Simulation summary

| Compound | Theory | Remark | log10 of the upper-bound rate coefficient in s⁻¹ (300 °C, 100 Pa N2 buffer gas) |
|---|---|---|---|
| gas-phase reaction Al(CH2CHCH2)Cl2 → AlHCl2 + CH2CCH2 | transition-state theory on ωB97M(2)//PBE0-D3(BJ) with Lindemann falloff | the same calculation in ωB97M-V missed its lab check on main-group rates; a bond opens before this saddle, over an unknown barrier | -5.3 |
| gas-phase reaction SiH3Br → SiH2Br + H | a collision-limit estimate on CCSD(T)//PBE0-D3(BJ) with Lindemann falloff | not checked against measurements | -20.5 |
| gas-phase reaction cyclo[CH2CH2CH2CH2CHCH] → cyclo[CH2CH2CH2CHCHCH] + H | a collision-limit estimate on CCSD(T)//PBE0-D3(BJ) with Lindemann falloff | not checked against measurements | -15.0 |
| gas-phase reaction Al(N(CH3)2)(C2H5)2 → Al(C2H5)2 + N(CH3)2 | a collision-limit estimate on PBE0-D3(BJ) with Lindemann falloff | not checked against measurements | -14.1 |